Computed values

orthorhombic Cm2RuSi3 (Fmmm) by r2SCAN meta-GGA -> energy of formation -0.68 eV per atom